{"formula": "fluorite TiO₂", "xc": "rSCAN", "remark": "doubtful: it includes the strain energy of another functional's geometry", "energy relative to the Pbcn phase [meV atom⁻¹]": 274.9}
{"formula": "cubic ZrO2", "sg": "Fm-3m", "xc": "rigid-ion Morse (force field)", "energy relative to the Pbcn phase [meV atom⁻¹]": 66.11}